Simulation summary

* Cd4Mg3SeTe6 in Cm, No. 8, ε_biax = -1% in the (001) plane: PET-OMat-S (machine-learned potential) energy relative to the unstrained cell 1.024 meV/atom, mean in-plane stress, positive in tension -0.476 GPa